| formula | space group | system | theory | remark | result |
|---|---|---|---|---|---|
| gaseous CrO2(NMe2)2 | - | name: bis(dimethylamido)dioxochromium | G0W0@ωB97X-D3(BJ)//ωB97X-D3(BJ) | not checked against measurements | EB of occupied level 19 (numbered from the HOMO, degenerate levels grouped) 23.2 eV; EB of occupied level 20 (numbered from the HOMO, degenerate levels grouped) 27.4 eV; EB of occupied level 21 (numbered from the HOMO, degenerate levels grouped) 27.6 eV; EB of occupied level 22 (numbered from the HOMO, degenerate levels grouped) 27.7 eV; EB of occupied level 23 (numbered from the HOMO, degenerate levels grouped) 28.0 eV |
| rhombohedral YOF | R-3m | Fe on Y's site | DFT (r2SCAN) | - | shortest Fe–O bond length, q = +3 1.64 Å; displacement of Fe from the lattice site in charge state +3 0.72 Å; shortest Fe–O bond length, q = +2 1.71 Å; displacement of Fe from the lattice site in charge state +2 0.71 Å; shortest Fe–O bond length, q = +1 1.78 Å; displacement of Fe from the lattice site in charge state +1 0.63 Å |
| orthorhombic yttrium(III) fluoride | Pnma, no. 62 | H at the F position, at the 8d position surrounded by 3 Y and 8 F atoms at 2.55 Å on average | r2SCAN with HSE06 band edges | the host's gap may be too narrow | (2+/0) transition level above the valence band 4.76 eV; (2+/0) transition level below the conduction band 5.50 eV |
| ZnInGaO4 | R3m | V on In's site, ordered model, charge +1, 1 unpaired electron, no free-carrier scattering, 1e20 defects/cm³, averaged over directions | r2SCAN + T-matrix and Boltzmann transport | this method missed its lab check on dopants that give free carriers; the defect's scattering is probably a little low; leaves out scattering by the defect's spin or reorientation; the change in the bonds probably reaches beyond the atoms calculated; the real, disordered material conducts heat much less well | thermal conductivity (lattice part, 200 K) 32.5 W/(m K); thermal conductivity (lattice part, 400 K) 14.7 W/(m K); thermal conductivity (lattice part, 600 K) 9.53 W/(m K) |
| vacuum-separated ZrO2 (001) slab containing 6 cation planes and constructed from the non-centrosymmetric orthorhombic structure (space group Pca2_1) | - | polar direction c, 1×2 lateral cell, positive face capped with 2 OH⁻ and negative face with 2 H⁺, 1 Mg atoms on the Zr sublattice and 1 vacant O site per 53 Å² cell, dopants confined to the outermost cation layer of the negative-polarity face | one-shot HSE06 on r2SCAN+rVV10 orbitals and geometries | not checked against measurements; sensitive to the arrangement of H; the k-mesh can miss a band edge | ionization potential of the positively poled surface 7.22 eV; VBM depth below the vacuum level of the negative polar face 7.35 eV; E_vac − E_CBM at the positive polar face 2.23 eV; electron affinity (negative polarization face) 2.36 eV; theoretical electronic band gap (counting any surface states) 4.99 eV |
| disilicon dinitride oxide | - | recoiling Si atom, sinoite structure, c < b < a, PKA with 3 N and 1 O nearest neighbours, 200 atoms at 0 K, launch direction [0.15 0.22 -1] lying 48° from the nearest bond, closest pass 0.8 Å to the N atom 3.1 Å ahead, a single trajectory at a recoil energy of 61.6 eV | r2SCAN molecular dynamics | may depend on what counts as a vacant site | residual N vacancy count 1; residual O vacancy count 0.00; residual Si vacancy count 0.00 |
| InAlP2 (P-4m2) with C on 3.12% of the P sites (6.8×10²⁰ cm⁻³) | - | ordered alloy, periodic array of neutral dopants, at the undoped r2SCAN lattice, no spin-orbit coupling | HSE06 on r2SCAN geometries | this method missed its lab check | optical mass m_opt of the pristine host in the rigid-band approximation (RBA) at equivalent hole doping 0.637 m₀; unscreened free-carrier plasma energy from rigid emptying of the undoped host's valence bands to the same hole concentration 1.21 eV |
| 4H-carborundum | - | Ni at the Si position, polytype 4H, Si h-site, defect charge -2, spin 2S = 2, no carrier-phonon scattering, orientational average | HSE06 (partly with r2SCAN force constants) + T-matrix and Boltzmann transport | the same calculation in r2SCAN missed its lab check on dopants that give free carriers; the defect's scattering is probably a little low; leaves out scattering by the defect's spin or reorientation; rough, as it's largely extrapolated to long waves; from a small supercell, whose images affect the defect strongly | lattice thermal conductivity at 300 K for a defect concentration of 1 × 10²¹ cm⁻³ 71.8 W/(m K) |
| β-gallium sesquioxide | C2/m, no. 12 | pair made of Zn at the Ga position and Zn at the Ga position, charge -1, spin 1/2, on the Ga site with 4 O at a mean 1.84 Å and the Ga site with 4 O at a mean 1.84 Å, about Cs symmetry, nucleus: Ga with 6 O at 1.93 to 2.08 Å, 1.97 Å from the atom with the most spin | r2SCAN on HSE06 geometries | - | ⁶⁹Ga quadrupole coupling constant 11.5 MHz; Voronoi spin population of the atom -0.006 electrons |
| 2-atom gold cluster supported on monolayer PtSe2 in the 1T phase | - | unreacted with the surface | r2SCAN+rVV10 | this method missed its lab check | relative energy of the upright or heaped isomer with respect to the flat-lying isomer 0.01 eV |
| NiSi2 | Fm-3m | Au migration by the vacancy mechanism, on Si's site, paired with a vacancy of Si | PBEsol on r2SCAN geometries | not checked against measurements; activation energies built on it missed their lab check | migration barrier in all three dimensions 1.34 eV; highest saddle-point energy for solute jumps, relative to the most stable solute–vacancy pair 1.34 eV |
| cubic iridium | Fm-3m, no. 225 | cleavage through a sheet of P on Ir sites in the (111) plane, 3.91 P atoms/nm² (1 per 4 primitive surface cells), charge-neutral supercell, cleaved between atomic layers 2.22 Å apart | PBEsol on rescaled r2SCAN geometries | not checked against measurements | change in unrelaxed cleavage energy per P atom with respect to the pristine crystal -1.28 eV; maximum traction under rigid separation (estimated at the r2SCAN peak-traction opening) 37.2 GPa; relative change in maximum cleavage stress with respect to the pristine crystal, estimated at the separation where the r²SCAN traction peaks -16.8 % |
| hexacoordinate site on the (100) face of ScF3 | - | reaction Sc* + F* + H(Me2amd)(g) → Sc(Me2amd)* + HF(g) (Me2amd = N,N'-dimethylacetamidinate) at a top Sc atom (originally bonded to 6 F), 1.62 nm^2 surface supercell | HSE06-D3(BJ)//r2SCAN+rVV10 | not checked against measurements | ΔE_rxn for the ligand-uptake step -0.24 eV |
| clean m-ZrO2 (001) surface | - | etch step HF(g) → F (on 1 Zr) + H (on 1 O), with the surface's Zr-O formed, and Zr-O parted (HF splitting its H-F bond, starting over Zr and O), supercell cross-section 1.07 nm² | r2SCAN+rVV10 | not checked against measurements; no saddle was found; the surface is metastable, as it has a lower form | Ea from the start of the path 0.00 eV |
| amorphous indium gallium zinc oxide with an atomic ratio of In:Ga:Zn = 2:1:2 | - | O atom (bonded to 1 In, 1 Ga and 1 Zn; 3.85 Å from the defect) at an O vacancy (charge +2; the missing O was bonded to 1 In, 1 Ga and 1 Zn; nearest metals Ga at 1.9 Å, Zn at 2.0 Å, In at 2.6 Å, Ga at 3.3 Å and Ga at 3.3 Å) | LAK on r2SCAN geometries | such values missed their lab check; a learned potential made the glass; includes a lasting rearrangement of the glass | ¹⁷O quadrupolar coupling constant C_Q 5.81 MHz |
| single Cl atom on free-standing monolayer 1H-WSe2 with two Se vacancies, one per face, as close together as possible | - | transition-state structure for through-plane transport | RPBE-D3(0) on r2SCAN+rVV10 geometries | bonds of the sheet break open | net spin moment 1 Bohr magnetons |
| elementary step *SiBr3 → *SiBr2 + *Br on tetragonal-phase MoSi2(110) with mixed Mo/Si termination | - | - | rev-vdW-DF2 | - | Si-Br bond length in the transition state (breaking bond) 3.87 Å; transition-state imaginary-mode wavenumber with immobile slab atoms, sign dropped 10 cm-1; net QTAIM charge on the adsorbate in the transition state -0.72 e; ZPE correction to Ea,fwd 0.00 eV |
| amorphous indium gallium zinc oxide with an atomic ratio of In:Ga:Zn = 2:3:1 | - | O atom (bonded to 1 In and 2 Ga; 2.81 Å from the defect) at an O vacancy holding one H (charge +1; as H on metal; the missing O was bonded to 1 In, 2 Ga and 1 Zn; nearest metals Ga at 2.0 Å, Zn at 2.1 Å, In at 2.3 Å, Ga at 2.4 Å and Ga at 3.4 Å) | DFT (r2SCAN) | such values missed their lab check; a learned potential made the glass; includes a lasting rearrangement of the glass | ¹⁷O quadrupolar coupling constant C_Q 5.71 MHz; quadrupolar asymmetry parameter ηQ 0.44 |
| O interstitial in 3:1:2 (In:Ga:Zn) amorphous In-Ga-Zn oxide | - | site-averaged | DFT (r2SCAN) | a learned potential made the glass; not checked against measurements; it may sooner change its charge at some sites; a lower hop is often missed; the sites that gave a value needn't be typical | lowest single-hop barrier (charge -2, the spare oxide ion moves on) 0.63 eV |
| Ir interstitial in a-Hf2Si2O5N2 | - | q = +2 e, Fermi level in mid-gap, arithmetic mean over the global-minimum sites of the cells | HSE06 on r2SCAN geometries | not checked against measurements; a learned potential made the glass | solution energy referenced to the isolated Ir atom -2.91 eV |
| MFM capacitor at V = 0 (film: Pca21 Hf0.5Zr0.5O2 (111), both electrodes: Ru (0001)) | - | 6 cation planes thick, ordered alloy, hcp Ru strained to fit the film, abrupt single-domain model, polarization counted from cubic fluorite, with Zn in place of all the outermost cations and 1 O removed for each outermost cation at its top interface, at the top electrode | PBEsol on r2SCAN+rVV10 geometries | the same calculation in r2SCAN+rVV10 missed its lab check; includes any change in the interface's bonding | ΔΦB for electrons (P away from electrode − P toward electrode) 0.30 eV |
| adsorbate-free Rh(111) | - | Si atom (in Cl2Si; bonded to 2 Cl, and to 3 Rh of the surface) of reacted SiHCl3 (split into Cl2Si (on Rh), H (on Rh) and Cl (on Rh)), areal coverage of 1.01 per square nanometer | r2SCAN on r2SCAN+rVV10 geometries | other products may be lower | net Bader charge of the silicon atom in the ground state 1.99 e; Bader charge on core-ionised Si, counting the hole's positive charge 0.98 e; Bader electron gain ΔN of the adsorbate in response to core ionization (overestimates the transferred charge) 1.59 |
| lone yttrium adatom on suspended monolayer 1H-MoSe2 with one Mo and three of its coordinating Se atoms missing, cut from the upper surface | - | - | rev-vdW-DF2 on r2SCAN+rVV10 geometries | the same calculation in r2SCAN+rVV10 missed its lab check | Eb at the lowest-energy site, relative to the free atom (positive = bound) 6.65 eV; transition-state energy relative to the isolated atom, for passage through the sheet -5.71 eV; energy change from an adatom on the pristine sheet to the most stable site -4.60 eV; energy at the top of the pass-through path measured from the adatom state on the pristine monolayer -3.67 eV |
| α-cristobalite SiO2(101) with 4.9 single silanols per nm² | - | band of the rock of CH3 bonded to C (mixed with the rock of CH2 bonded to C and O; the 3rd highest in wavenumber of 3 such; one mode per cell) at the reacting site after the step O-H* + SiMe3(OEt) → O-SiMe2(OEt)* + CH4, 1.6 nm² cell | DFT-PBEsol | not checked against measurements; the product may have lower forms | infrared intensity I⊥ (per cell, field perpendicular to the surface plane) 0.5 km/mol |